DFT results

* Al₃As₂Sb (space group #119): PBEsol (remark: without LO-TO splitting) ω_max(Γ) 365 cm-1
* intermetallic CoMo₃ (space group #71): HSE06 mean atomic volume 14.7 Å3/atom
* ordered Ca₀.₂₅Sr₀.₇₅S (space group #123), (100) in-plane biaxial strain of -1.5%: PBEsol mean atomic volume 25.1 Å3/atom
* ordered CsNa₁.₅Li₀.₅As₀.₅P₀.₅ (space group #6): PBEsol (remark: doubtful) hole eff. mass (directional harmonic avg.) 1.004 mₑ
* ordered InP₀.₂₅As₀.₅Sb₀.₂₅ (space group #160): HSE06 mean atomic volume 29.3 Å3/atom
* anti-ThCr2Si2-type Gd₂BiO₂, (001) in-plane biaxial strain of -2%: PBEsol strain component in the direction normal to (001) 1.392 %
* Al₂NP (space group #8): PBEsol VRH shear modulus G 66.73 GPa, Young's modulus E in the Hill approximation 170.1 GPa, νH 0.275, hardness (Vickers, empirical estimate) 10.08 GPa, polycrystalline longitudinal elastic wave velocity vl 8.760 km s⁻¹, polycrystalline shear wave velocity 4.882 km s⁻¹
* magnesium molybdenum selenide (MgMo₂Se₄) (space group #227): r2SCAN (remark: not the ground state) mean atomic volume 23.9 Å3/atom